dissociative electron attachment to gas-phase GaO(OH) forming OH⁻ and GaO by ωB97M-V//ωB97X-D3(BJ) (remark: not checked against measurements) → 0 K thermochemical threshold energy 1.95 eV
polar dissociation of an isolated (CF3)2C=CH2 molecule to (CF3)2CCH⁺ and H⁻ by electron impact, parent molecule: hexafluoroisobutene by r²SCAN-D4//ωB97X-D3(BJ) (remark: not checked against measurements) → 0 K thermochemical threshold energy 13.59 eV
ionizing collision of an electron with a free AsClBr molecule producing AsCl + Br⁺ + 2e by CCSD(T)//ωB97X-D3(BJ) (remark: not checked against measurements) → 0 K thermochemical threshold energy 14.19 eV
the gas-phase ion-pair formation e⁻ + LaCl3(NH3) → LaCl3⁻ + NH3⁺ + e⁻ by B2GP-PLYP-D3(BJ)//ωB97X-D3(BJ) (remark: not checked against measurements) → 0 K thermochemical threshold energy 9.87 eV
the gas-phase dissociative ionization e⁻ + NMe2Pr → (CH3)2NCH2CH2⁺ (rearranged) + CH3 + 2 e⁻, parent molecule: N,N-dimethylpropylamine by B2GP-PLYP-D3(BJ)//ωB97X-D3(BJ) (remark: this method's mean absolute error is over its lab check's limit) → 0 K thermochemical threshold energy 8.30 eV
ionizing electron–IrO2(OH) collision producing IrO2 + OH⁺ + 2e in the gas phase by PBE0-D3(BJ)//ωB97X-D3(BJ) (remark: not checked against measurements) → 0 K thermochemical threshold energy 16.50 eV
gas-phase DEA reaction IrF2Cl2 + e⁻ → IrFCl2⁻ + F by ωB97M-V//ωB97X-D3(BJ) (remark: not checked against measurements) → 0 K thermochemical threshold energy -0.15 eV
gas-phase dissociative electron attachment e⁻ + HfI(NMe2)2 → HfI(NMe2) + NMe2⁻ by ωB97M-V//ωB97X-D3(BJ) (remark: not checked against measurements) → 0 K thermochemical threshold energy 3.43 eV
gas-phase ion-pair formation e⁻ + BH(OtBu) → B(OtBu)⁺ (as loosely held pieces) + H⁻ + e⁻ by PBE0-D3(BJ)//ωB97X-D3(BJ) (remark: not checked against measurements) → 0 K thermochemical threshold energy 9.91 eV
GeH3 + I⁻ channel of DEA to gaseous GeH3I by CCSD(T)//ωB97X-D3(BJ) (remark: not checked against measurements) → 0 K thermochemical threshold energy -0.16 eV
electron-induced heterolytic cleavage HfF(OH)3 → Hf(OH)3⁺ + F⁻ in the gas phase by B2GP-PLYP-D3(BJ)//ωB97X-D3(BJ) (remark: not checked against measurements) → 0 K thermochemical threshold energy 9.98 eV
electron-impact fragmentation of SiH2(OH)2 gas into the positive ion SiH2(OH)⁺ and the negative ion OH⁻ by ωB97M-V//ωB97X-D3(BJ) (remark: not checked against measurements) → 0 K thermochemical threshold energy 11.09 eV
gas-phase dissociative ionization e⁻ + BMeF → BMe⁺ + F + 2 e⁻ by r²SCAN-D4//ωB97X-D3(BJ) (remark: not checked against measurements) → 0 K thermochemical threshold energy 14.71 eV
the gas-phase dissociative electron attachment e⁻ + AlH2(NEtMe) → AlH2 + NEtMe⁻ by PBE0-D3(BJ)//ωB97X-D3(BJ) (remark: not checked against measurements) → 0 K thermochemical threshold energy 3.31 eV
MoClBr + Cl⁻ channel of DEA to gaseous MoCl2Br by ωB97M-V//ωB97X-D3(BJ) (remark: not checked against measurements) → 0 K thermochemical threshold energy 0.32 eV
the gas-phase dissociative electron attachment e⁻ + AsCl2(NEt2) → AsCl(NEt2)⁻ + Cl by r²SCAN-D4//ωB97X-D3(BJ) (remark: not checked against measurements) → 0 K thermochemical threshold energy 2.00 eV
dissociative electron attachment to gas-phase CF3OCHF2 forming CHF2⁻ and CF3O, parent molecule: difluoromethyl trifluoromethyl ether by ωB97M-V//ωB97X-D3(BJ) (remark: not checked against measurements) → 0 K thermochemical threshold energy 3.75 eV
gas-phase ion-pair formation e⁻ + n-C3F7I → n-C3F7⁺ + I⁻ + e⁻, parent molecule: heptafluoro-1-iodopropane by r²SCAN-D4//ωB97X-D3(BJ) (remark: not checked against measurements) → 0 K thermochemical threshold energy 8.26 eV
WF2Cl3 + Cl⁻ channel of DEA to gaseous WF2Cl4 by PBE0-D3(BJ)//ωB97X-D3(BJ) (remark: not checked against measurements) → 0 K thermochemical threshold energy -1.07 eV
gas-phase dissociative ionization e⁻ + NiCl2(thf) → NiCl(thf)⁺ + Cl + 2 e⁻, thf: tetrahydrofuran by r²SCAN-D4//ωB97X-D3(BJ) (remark: not checked against measurements) → 0 K thermochemical threshold energy 10.76 eV
the gas-phase dissociative ionization e⁻ + CH2FBr → CH2F + Br⁺ + 2 e⁻ by CCSD(T)//ωB97X-D3(BJ) → 0 K thermochemical threshold energy 14.57 eV
gas-phase dissociative ionization e⁻ + TaF4(OSiMe3) → TaF3(OSiMe3)⁺ + F + 2 e⁻ by B2GP-PLYP-D3(BJ)//ωB97X-D3(BJ) (remark: not checked against measurements) → 0 K thermochemical threshold energy 12.38 eV
gas-phase dissociative ionization e⁻ + ZnMe(OSiH3) → Zn(OSiH3) + CH3⁺ + 2 e⁻ by B2GP-PLYP-D3(BJ)//ωB97X-D3(BJ) (remark: not checked against measurements) → 0 K thermochemical threshold energy 12.98 eV
gas-phase dissociative ionization e⁻ + TiCl3(NEtMe) → TiCl2(NEtMe)⁺ (rearranged) + Cl + 2 e⁻ by PBE0-D3(BJ)//ωB97X-D3(BJ) (remark: not checked against measurements) → 0 K thermochemical threshold energy 11.41 eV
gas-phase dissociative electron attachment e⁻ + SiCl2(NCMe) → SiCl(NCMe)⁻ + Cl, NCMe: acetonitrile by r²SCAN-D4//ωB97X-D3(BJ) (remark: not checked against measurements) → 0 K thermochemical threshold energy 2.41 eV
gas-phase electron-impact dissociative ionization e + YH2(NH2) → YH(NH2)⁺ + H + 2e by CCSD(T)//ωB97X-D3(BJ) (remark: not checked against measurements) → 0 K thermochemical threshold energy 8.88 eV
gas-phase dissociative ionization e⁻ + Hf(EtCp)(NMe2)3 → Hf(EtCp)(NMe2)2⁺ (rearranged) + NMe2 + 2 e⁻ by ωB97M-V//ωB97X-D3(BJ) (remark: not checked against measurements) → 0 K thermochemical threshold energy 8.78 eV
CBr2I + F⁻ channel of DEA to gaseous CFBr2I by CCSD(T)//ωB97X-D3(BJ) (remark: not checked against measurements) → 0 K thermochemical threshold energy 0.98 eV
gas-phase dissociative ionization e⁻ + CrO2HEt → Cr(O)HEt + O⁺ + 2 e⁻ by PBE0-D3(BJ)//ωB97X-D3(BJ) (remark: not checked against measurements; the double hybrid and the other functionals disagree) → 0 K thermochemical threshold energy 18.67 eV
gas-phase EI fragmentation pathway HfCl3(OH) + e⁻ → [HfCl3]⁺ + OH + 2e⁻ by PBE0-D3(BJ)//ωB97X-D3(BJ) (remark: not checked against measurements) → 0 K thermochemical threshold energy 13.38 eV
IF6 + F⁻ channel of DEA to gaseous IF7 by CCSD(T)//ωB97X-D3(BJ) (remark: not checked against measurements) → 0 K thermochemical threshold energy -1.40 eV
gas-phase dissociative ionization e⁻ + MoCl2(OMe) → MoCl2⁺ + OCH3 + 2 e⁻ by r²SCAN-D4//ωB97X-D3(BJ) (remark: not checked against measurements) → 0 K thermochemical threshold energy 12.30 eV